Simulation summary

Compound & Space group & Case & Functional & Result \\
\hline
Ba2Zn3 & Immm & keeping the Ca2Zn3 lattice & DFT (r2SCAN) & EPC constant λ 0.929; electronic MFP λe (T = 300 K) 3.354 nm \\
BaSrB2S5 & P1 & - & DSH & calculated electronic band gap 4.6 eV \\
AgC2N3 & Pnma & -2% uniaxial deformation along [001] & hybrid DFT (HSE06) & calculated electronic band gap 5.0 eV \\
ordered Mg0.375Cd0.125Zn0.5Se & P3m1 & - & DFT (r2SCAN) & formation enthalpy -1.0 eV/atom \\